formula, space group, system, theory, remark, result
Fe2P-type Pd2Ge(10-10) slab, -, film thickness 5.8 Å, DFT (PBEsol), -, average nearest-neighbour interatomic distance 2.487 angstrom; film thickness (nucleus to nucleus) 4.233 angstrom; closest atom–atom distance 2.475 angstrom
Sr2CuO4(001) slab, "I4/mmm, #139", film thickness 18.1 Å, DFT-LDA, -, average nearest-neighbour interatomic distance 2.053 angstrom; film thickness (nucleus to nucleus) 15.81 angstrom; closest atom–atom distance 1.888 angstrom
SnPtS2Se2, "Pm, #6", "nanosheet, 3-layer slab", PBE+D3(BJ), -, average nearest-neighbour interatomic distance 2.480 angstrom; distance between the outermost atomic planes 13.68 angstrom; mean interlayer distance 5.378 angstrom
fluorite-type CoSi2(111) slab, "Fm-3m, #225", film thickness 9.3 Å, DFT (PBE), -, average nearest-neighbour interatomic distance 2.306 angstrom; film thickness (nucleus to nucleus) 7.638 angstrom; closest atom–atom distance 2.291 angstrom
anti-NiAs-type NbN(11-20) slab, -, film thickness 7.5 Å, DFT (PBE), -, average nearest-neighbour interatomic distance 2.109 angstrom; film thickness (nucleus to nucleus) 5.924 angstrom; closest atom–atom distance 2.022 angstrom
MgCuAl2, -, "(001) film, about 7 Å thick, with Zn for the outermost Al", DFT (PBEsol), -, average nearest-neighbour interatomic distance 2.500 angstrom; distance between the outermost atomic planes 5.780 angstrom; distance from a substituent to the closest unsubstituted atom of the slab 2.427 angstrom
WN, P63mc, "(10-10) surface, 7.5 Å film", r2SCAN meta-GGA, "doubtful: the cells may differ in a second way, such as a distortion that only some of them made, so their differences needn't come from the stated change", average nearest-neighbour interatomic distance 1.977 angstrom; film thickness (nucleus to nucleus) 5.933 angstrom; closest atom–atom distance 1.925 angstrom
TaMoN2(10-10) slab, "P-3m1, #164", film thickness 5.0 Å, DFT (PBE), -, average nearest-neighbour interatomic distance 2.121 angstrom; film thickness (nucleus to nucleus) 3.775 angstrom; closest atom–atom distance 2.107 angstrom
θ-Al2O3, C2/m, "(001) surface, 16.4 Å film", DFT (PBEsol), -, average nearest-neighbour interatomic distance 1.781 angstrom; film thickness (nucleus to nucleus) 15.42 angstrom; closest atom–atom distance 1.715 angstrom
InAlP2(010) slab, "Cm, #8", film thickness 8.0 Å, DFT (PBEsol), -, average nearest-neighbour interatomic distance 2.387 angstrom; film thickness (nucleus to nucleus) 6.713 angstrom; closest atom–atom distance 2.315 angstrom
orthorhombic PdSi(010) slab, -, film thickness 3.5 Å, DFT (PBE), -, average nearest-neighbour interatomic distance 2.351 angstrom; film thickness (nucleus to nucleus) 1.440 angstrom; closest atom–atom distance 2.351 angstrom
MnSiSb2(11-20) slab, "P3m1, #156", film thickness 5.9 Å, DFT-LDA, -, average nearest-neighbour interatomic distance 2.402 angstrom; film thickness (nucleus to nucleus) 4.088 angstrom; closest atom–atom distance 1.875 angstrom
MoIr(11-20) slab, "P-6m2, #187", film thickness 8.2 Å, DFT-LDA, -, average nearest-neighbour interatomic distance 2.589 angstrom; film thickness (nucleus to nucleus) 6.615 angstrom; closest atom–atom distance 2.533 angstrom
Ta5NbC6, C2/m, "(010) surface, 9.5 Å film", DFT (PBE), -, average nearest-neighbour interatomic distance 2.172 angstrom; film thickness (nucleus to nucleus) 7.948 angstrom; closest atom–atom distance 2.102 angstrom
Heusler Co2MnGa(110) slab, "Fm-3m, #225", film thickness 6.0 Å, DFT (PBEsol), -, average nearest-neighbour interatomic distance 2.385 angstrom; film thickness (nucleus to nucleus) 4.258 angstrom; closest atom–atom distance 2.331 angstrom
Si5C, -, "slab model of the (11-20) surface, ~7 Å thick ({110} of the parent cubic lattice), outermost Si replaced by Sn", DFT (PBE), -, average nearest-neighbour interatomic distance 2.158 angstrom; distance between the outermost atomic planes 7.445 angstrom; distance from a substituent to the closest unsubstituted atom of the slab 2.609 angstrom
wurtzite InN, P63mc, "(10-10) surface, 6.1 Å film", r2SCAN meta-GGA, -, average nearest-neighbour interatomic distance 2.070 angstrom; film thickness (nucleus to nucleus) 4.110 angstrom; closest atom–atom distance 2.047 angstrom
FeCo2NiB2(110) slab, "Fmm2, #42", film thickness 7.2 Å, DFT (PBEsol), -, average nearest-neighbour interatomic distance 2.022 angstrom; film thickness (nucleus to nucleus) 6.188 angstrom; closest atom–atom distance 1.935 angstrom
wurtzite ZnSe, P63mc, "(11-20) surface, 4.0 Å film", DFT (PBE), -, average nearest-neighbour interatomic distance 2.399 angstrom; film thickness (nucleus to nucleus) 2.357 angstrom; closest atom–atom distance 2.399 angstrom
GaP, -, "slab model of the (110) surface, ~12 Å thick, outermost P replaced by N", DFT (PBE), -, average nearest-neighbour interatomic distance 2.177 angstrom; distance between the outermost atomic planes 8.740 angstrom; distance from a substituent to the closest unsubstituted atom of the slab 1.934 angstrom
SnCuO2, "P4mm, #99", "nanosheet, number of layers: 1", PBE+D3(BJ), -, average nearest-neighbour interatomic distance 2.023 angstrom; distance between the outermost atomic planes 1.566 angstrom; a-axis length 3.821 angstrom
GaS, P-6m2, "sheet, 4 layers", PBE+D3(BJ), -, average nearest-neighbour interatomic distance 2.341 angstrom; distance between the outermost atomic planes 27.65 angstrom; mean interlayer distance 7.671 angstrom
SrNiO2(001) slab, "Cmcm, #63", film thickness 5.6 Å, DFT (PBEsol), -, average nearest-neighbour interatomic distance 2.010 angstrom; film thickness (nucleus to nucleus) 3.805 angstrom; closest atom–atom distance 1.805 angstrom
Pd(111) slab, "Fm-3m, #225", film thickness 17.9 Å, DFT (PBEsol), -, average nearest-neighbour interatomic distance 2.739 angstrom; film thickness (nucleus to nucleus) 15.68 angstrom; closest atom–atom distance 2.738 angstrom